DFT results

r2SCAN gives interstitial-type O defect near the boundary of non-crystalline Al₂O₃ on non-crystalline SiO₂ (2.0 Å into the amorphous Al2O3 from interface 1, bonded to 3 Al at charge +2, bonded to 4 Al at charge -2) (remark: one site in one model; a metastable level in HSE06; the glass itself may hold the carrier; includes a wider rearrangement of the stack; not converged with the cell's size; an unsure charge correction; the same calculation in HSE06 missed its lab check) a Fermi level above the amorphous Al₂O₃ VBM at which charge states -1 and -2 have equal formation energy of 0.04 eV.